Simulation summary

Compound	Symmetry	System	Method	Remark	Result
Y₃SbTe₂	Immm, No. 71	-	DFT (PBEsol)	-	average DOS within approximately ±0.2 eV of the Fermi level 0.471 states/eV per atom; G_VRH 33.10 GPa; Young's modulus (Voigt–Reuss–Hill average) 85.29 GPa; Hill-averaged Poisson ratio 0.288; polycrystalline longitudinal elastic wave velocity v_l 4.205 km s⁻¹; aggregate shear-wave velocity V_S 2.293 km s⁻¹
Pd9Cd2In	P-3m1	-	DFT (r2SCAN)	-	average DOS within approximately ±0.4 eV of the Fermi level 0.799 states/eV per atom; ω_max(Γ) of the simulation cell 197.6 cm-1; alloy formation enthalpy from the Pm-3m parent compounds Pd₃In and Pd₃Cd 0.901 meV/atom
Cd₂SO	P-4m2, No. 115	-	DFT (PBEsol)	-	average volume per atom 20.1 Å³ per atom
Mg₅S₄Te	I-4, No. 82	-	SevenNet-l3i5 (machine-learned potential)	-	elastic modulus C44 24.66 GPa; ω_max(Γ) of the simulation cell 328.1 cm-1; Hill-averaged Poisson ratio 0.338; polycrystalline longitudinal elastic wave velocity v_l 5.417 km s⁻¹; aggregate shear-wave velocity V_S 2.682 km s⁻¹; θ_D from elastic constants 306.8 K
Ag2InF5	Immm	-	HSE06+BSE	-	E_b (lowest direct exciton) 1.055 eV
Ta2V	I4/mmm	on the lattice of Ta2Nb	LDA (VWN)	-	average DOS within approximately ±0.2 eV of the Fermi level 1.693 states/eV per atom; mean Fermi speed 3.697 10⁵ m/s
SrHfAu₂Ga₂	P-6m2, No. 187	-	PET-OMat-S (machine-learned potential)	-	formation energy per atom -0.62 eV per atom
SeOF2	P21/m	-	rVV10	without LO-TO splitting	ω_max(Γ) 963 cm-1
Ba2SrPbTe4	P2/m	-	vdW-DF-cx	-	calculated band gap 2.09 eV
Sr₃GaO	Pm-3m, No. 221	-	optB88-vdW	-	calculated band gap 0.00 eV
CaMgIn	I4/mmm, No. 139	-	DFT (r2SCAN)	-	average DOS within approximately ±0.2 eV of the Fermi level 0.628 states/eV per atom; direction-averaged Drude plasma frequency 4.448 eV; Drude ħω_p (ab-plane component) 4.872 eV; intraband plasma frequency ω_p (E ∥ c) 3.445 eV; ρ_0λ averaged over transport directions 15.79 10⁻¹⁶ Ω m²; in-plane ρ_0 × λ (⊥ c) 13.32 10⁻¹⁶ Ω m²
Re₃SnS₆Se₂	P3m1, No. 156	-	HSE06+D3(BJ)	-	average volume per atom 18.7 Å³ per atom